DFT results

NaIr4Sb12 (space group Im-3) by r2SCAN meta-GGA -> ΔH$_{f}$ -0.40 eV atom⁻¹